Simulation summary

According to optB88-vdW, TaTl2RbSe4 in I-42m has a direction-averaged hole mass m_h (harmonic mean) of 0.619 mₑ. At the GGA-PBEsol level, BeCd4Se5 in I-4 shows a direction-averaged hole mass m_h (harmonic mean) of 0.220 mₑ. At the r²SCAN level, AlMg2SbN4 in Pmn2_1 (+0.75% uniaxial strain along [001]) shows a direction-averaged hole mass m_h (harmonic mean) of 1.407 mₑ, a strain-induced change in total energy of 0.445 meV atom⁻¹ and a uniaxial normal stress (compression negative) of 1.662 GPa. At the LDA level, In2SeS in P-3m1 shows a direction-averaged hole mass m_h (harmonic mean) of 0.156 mₑ, a G_Hill of 16.19 GPa, a modulus of elasticity (Hill average) of 41.53 GPa, a stiffness matrix element C11 of 76.33 GPa and a stiffness matrix element C12 of 25.79 GPa.